WP2 contact on Ge (111)
functional: DFT (r2SCAN)
interfacial energy per unit area (γ_int): 1.60 J/m²

ZrPd3 on 4H-SiC(0001)
functional: DFT (r2SCAN)
interfacial energy per unit area (γ_int): 1.49 J/m²

rhombohedral Ni3Se2 (10-11) grown on cubic PbSe (100)
functional: r2SCAN+rVV10
remark: this method failed a lab check: work of separation
ideal work of separation: 0.87 J/m²

YS contact on 4H-SiC (000-1)
functional: DFT (r2SCAN)
interfacial energy per unit area (γ_int): 1.41 J/m²

P63/mmc Zr(10-11) on F-43m InP(110)
functional: r2SCAN+rVV10
shortest nearest-neighbour distance across the interface: 2.47 angstrom
dipole-induced potential shift at the interface: -0.95 eV

tetragonal InGaP2 (112) [zincblende (110)] grown on rhombohedral KPrS2 (10-14)
functional: r2SCAN+rVV10
ideal work of separation: 0.63 J/m²
shortest nearest-neighbour distance across the interface: 2.44 angstrom
dipole-induced potential shift at the interface: 1.43 eV

epitaxial BaTiO3 grown on Ge (001), with 4 added O atoms
functional: r2SCAN+rVV10
remark: not checked against measurements
electronic contribution to the film's out-of-plane dielectric constant: 5.72

cubic CdTe (110) grown on cubic InP (110)
functional: r2SCAN+rVV10
ideal work of separation: 0.50 J/m²
shortest nearest-neighbour distance across the interface: 2.50 angstrom
dipole-induced potential shift at the interface: -0.08 eV

chlorine on an interstitial interface site of a NiSi2(110) film on Si(110), areal density 1.59 × 10¹⁴ cm⁻²
functional: DFT (r2SCAN)
remark: another sort of site lies lower; an idealized interface; this method failed its lab check
electron injection barrier at the contact: 0.43 eV
φB,p: 0.35 eV

Rh2Si contact on Si (111), with S segregation
functional: DFT (r2SCAN)
interfacial energy per unit area (γ_int): 0.02 J/m²

crystalline ScVN2/a-Al2O3 stack, with 2 O/nm² at the interface
functional: DFT (r2SCAN)
remark: a learned potential made the glass
vacuum work function of the separated metal slab: 4.014 eV
work of separation with slabs frozen at the interface geometry: 2.675 J/m²

monolayer PtSeTe stacked on monolayer MoSeS
functional: r2SCAN+rVV10
binding energy per unit area: 16.32 meV/Å^2
interfacial distance: 3.524 angstrom
interface dipole (ID): -0.174 eV

interface between a-Al2Zr2O7 and GaN
functional: r2SCAN with hybrid band edges
remark: a learned potential made the glass
valence band offset Ev(GaN) − Ev(Al2Zr2O7): 1.295 eV

interface between a-Al0.5Hf0.5O1.5N0.17 and GaN
functional: DFT (r2SCAN)
remark: a learned potential made the glass
density of the dielectric: 6.534 g/cm³
electronic dielectric constant of the gate insulator: 3.666

PdCoO2 contact on InGaAs2 (001)
functional: r2SCAN with HSE06 band edges
remark: this method failed a lab check: a barrier's change between two contacts on one III–V crystal; this method failed a lab check: a barrier's change between two nitrides or other such compounds on Si or Ge
barrier height ΦBn: -0.49 eV
barrier height ΦBp: 1.00 eV

Ta contact on InAs (110)
functional: r2SCAN with HSE06 band edges
remark: this method failed a lab check: a barrier's change between two contacts on one III–V crystal; this method failed a lab check: a barrier's change between two nitrides or other such compounds on Si or Ge
barrier height ΦBn: -0.23 eV
barrier height ΦBp: 0.48 eV